The (001) surface of bcc Fe (17.0 Å thick layer) was studied in DFT-PBE, where its total magnetic moment per atom equals 2.4 μB per atom.
The (111) surface of Co (Fm-3m) (12.2 Å thick layer) was studied in DFT-PBEsol, where its total magnetic moment per atom equals 1.7 μB per atom.
A (001) film of Ti3O5 (thickness of about 10 Å, with substitution of the outermost Ti by V) was studied in DFT (r2SCAN), where its total magnetic moment per atom equals 0.4 μB per atom.
Within DFT (LDA), the (110) surface of Al2FeMn (P4/mmm) (8.1 Å thick layer) is found to have a total magnetic moment per atom of 0.9 μB per atom.